At the HSE06 level, rhombohedral LaFeO3 shows a computed min. direct gap of 3.73 eV.